Formula & Symmetry & System & Theory & Remark & Highest phonon wavenumber at q = 0 (without LO–TO splitting) [cm^-1] \\
\hline
Zn6ZrO8 & Fm-3m & - & PBEsol+U & without LO-TO splitting & 626 \\
SrAuCuGe2 & I-4m2 & - & DFT-LDA & without LO-TO splitting & 235 \\
Li4HF3 & Pm-3m & under +0.75% shear between [110] and [001] & DFT (PBEsol) & without LO-TO splitting & 945 \\
Zr2AuAs4 & P-4m2 & on the lattice of Zr2CuAs4 & HSE06 hybrid DFT & without LO-TO splitting & 246 \\